Calculated properties

NbCoCuIn (F-43m), (110) face, 8.7 Å thick film | SCAN+rVV10 | computed band gap 0.0 eV
PdHg (P213) | WC | computed band gap 0.0 eV
CaNiAsN (P4/nmm), (100) face, 3.7 Å thick film | LDA (remark: doubtful: the gap is so narrow that the bands may be crossed or inverted) | computed band gap 0.1 eV
Ta2Rh2In, film with its surfaces parallel to the (001) planes, thickness: approx. 8 Å, indexing: ordered cell, substitution: Mo for outermost Ta | r²SCAN | computed band gap 0.0 eV